DFT results

A Zn atom (bonded to 4 O; 3.77 Å from the defect) at interstitial H (charge +1; as a hydroxyl; nearest metals Zn at 2.4 Å, In at 2.7 Å, In at 2.9 Å, Zn at 2.9 Å and In at 2.9 Å) in amorphous InGaZnO4 was studied in r²SCAN (remark: such values missed their lab check; a learned potential made the glass; includes a lasting rearrangement of the glass), where its quadrupole coupling C_Q of ⁶⁷Zn equals 26.3 MHz and its field-gradient asymmetry η equals 0.76.